Simulation summary

Task: estimate the PBE result for GeSi5C5Sn (P3m1).
Answer: density of states within about 0.4 eV of the Fermi level 0.154 states/eV per atom

Task: estimate the PBE result for Zr₁₀Al₆O (P3̄1m) (-3.6% biaxial strain in the (11-20) plane, other dimensions held).
Answer: density of states within about 0.4 eV of the Fermi level 0.786 states/eV per atom and mean in-plane stress, positive in tension -10.43 GPa

Task: estimate the PBEsol result for Sr₄RuIrO₈ (C2/m) (-2% biaxial strain in the (010) plane).
Answer: density of states within about 0.4 eV of the Fermi level 0.431 states/eV per atom, spin polarisation near the Fermi level -0.45 %, energy relative to the unstrained cell 8.532 meV/atom and mean in-plane stress, positive in tension -5.280 GPa

Q: What does revTPSS give for TaNbTiN3 (P-6m2) (+1% uniaxial strain along [11-20])?
A: The density of states within about 0.4 eV of the Fermi level is 0.358 states/eV per atom, the energy relative to the unstrained cell is 1.449 meV/atom and the uniaxial stress, positive in tension is 4.948 GPa.

Task: estimate the LDA result for Mo₁₂Pt₂AgAl (P2/m) (-2% biaxial strain in the (010) plane).
Answer: density of states within about 0.4 eV of the Fermi level 0.805 states/eV per atom

Task: estimate the optB86b-vdW result for cubic Fe₃O₄.
Answer: density of states within about 0.4 eV of the Fermi level 0.523 states/eV per atom, spin polarisation near the Fermi level -69.24 % and largest spin moment on one atom 3.529 μB
As measured, it has an ordered moment of 3.82 μB (single crystal, for Fe, 298 K, A (tetrahedral) site, 1.2% Ti, room temperature uncertain).

Q: What does LDA give for ordered Sn₀.₇₅Ge₀.₂₅Te₂ (P2/m)?
A: The density of states within about 0.4 eV of the Fermi level is 0.569 states/eV per atom.

Q: What does r2SCAN+D3(BJ) give for NbMoS₃Se (P3m1) (at 6 GPa) (remark: doubtful)?
A: The density of states within about 0.4 eV of the Fermi level is 0.342 states/eV per atom.

Task: estimate the rev-vdW-DF2 result for Ta₅Hf₃C₈ (R3̄m).
Answer: density of states within about 0.4 eV of the Fermi level 0.263 states/eV per atom

Task: estimate the LDA result for CuInI4 (P-3m1).
Answer: density of states within about 0.4 eV of the Fermi level 0.721 states/eV per atom

Q: What does LDA+SOC give for W3MoTe8 (Pm) (+2.25% uniaxial strain along [001])?
A: The density of states within about 0.4 eV of the Fermi level is 0.321 states/eV per atom.

Task: estimate the WC result for Ge2C (P3m1).
Answer: density of states within about 0.4 eV of the Fermi level 0.148 states/eV per atom

Task: estimate the PBE result for Pt₂CoPdSi₈ (R3̄m).
Answer: density of states within about 0.4 eV of the Fermi level 0.221 states/eV per atom

Task: estimate the r2SCAN result for ordered Hf₀.₅Zr₀.₅Ta₁.₅Nb₀.₅C₃ (Cm) (+1.5% uniaxial strain along [001]).
Answer: density of states within about 0.4 eV of the Fermi level 0.289 states/eV per atom, energy relative to the unstrained cell 3.885 meV/atom and uniaxial stress, positive in tension 7.217 GPa

Q: What does MS2 give for CuAl2-type CrSb₂ (no spin)?
A: The density of states within about 0.4 eV of the Fermi level is 0.921 states/eV per atom.

Task: estimate the WC result for Hf₂TiN₃ (C2/m) (Immm order).
Answer: density of states within about 0.4 eV of the Fermi level 0.374 states/eV per atom